Computed values

Formula	Symmetry	Functional	Result
Li4MnO6Pt	C2	r²SCAN+U shifted to the HSE06 gap	refractive index along c* at a wavelength of 589 nm 2.22; real part of the refractive index for E ∥ b at 589 nm 2.40; real part of the refractive index for E ∥ a at 589 nm 2.42
InLi4S8Sc3	R-3m	DFT-r2SCAN	conduction-band effective mass 0.45 m_0